DFT results

Formula  Symmetry  Method  ω_p [eV]  Root-mean-square Fermi velocity [×10⁵ m/s]  Product of resistivity and mean free path [×10⁻¹⁶ Ω m²]  min. plasma freq. [eV]  Maximum plasma energy ħω_p [eV]  Resistivity scaling figure of merit ρλ for the best axis [×10⁻¹⁶ Ω m²]
hexagonal Sc2Fe3Ru  P63/mmc, No. 194  r2SCAN  2.47  2.92  27.7  2.45  2.51  26.0